First-principles data

[Zn(C2H3O3)(H2O)4]⁺ cation in water, octahedral, singlet, ligand bound by 1 alcohol OH and 1 carboxyl O, protonated at coordinated alcohol O; ligand, in any protonation state: glycolate
functional: B3LYP-D4/C-PCM with no outer waters
bond length r(Zn–O) to the ligand's carboxyl group: 2.035 angstrom
bond length from Zn to the ligand's alcohol OH: 2.154 Å
shortest Zn–O_w bond distance: 2.111 angstrom
longest Zn–water bond distance: 2.164 angstrom

[Zn(C3H6NO2)(H2O)4]⁺ cation in water, octahedral, singlet, ligand bound by 1 amine N and 1 carboxyl O; ligand, in any protonation state: β-alaninate
functional: B3LYP-D4/C-PCM with no outer waters
bond length r(Zn–O) to the ligand's carboxyl group: 2.046 angstrom
r(Zn–N_amine): 2.086 angstrom
shortest Zn–O_w bond distance: 2.160 angstrom
longest Zn–water bond distance: 2.197 angstrom

[Zn(C3H5O3)(H2O)5]⁺ cation in water, octahedral, singlet, ligand bound by 1 carboxyl O, protonated at alcohol O; ligand, in any protonation state: L-lactate
functional: B3LYP-D4/C-PCM with no outer waters
bond length r(Zn–O) to the ligand's carboxyl group: 2.057 angstrom
shortest Zn–O_w bond distance: 2.125 angstrom
longest Zn–water bond distance: 2.154 angstrom